Simulation summary

Crystal & Symmetry & Case & Method & Remark & Result \\
\hline
Sn$_2$AuPdNi$_8$ & P$\bar{1}$, #2 & at 7.5 GPa & DFT-PBEsol & - & volume 12.3 A^3/atom \\
SnLiNaTeO$_6$ & R3, #146 & - & DFT-PBEsol & - & ΔE$_f$ -1.64 eV per atom \\
Cs3NaNb4O12 & Im-3m & - & AK13 & doubtful & direction-averaged hole mass m$_h$ (harmonic mean) 1.811 mₑ \\
Sn$_2$Cr & P6$_2$22, #180 & under biaxial strain of +1.5% in the (0001) plane & DFT (r2SCAN) & - & net magnetization 1.30 μ_B/atom \\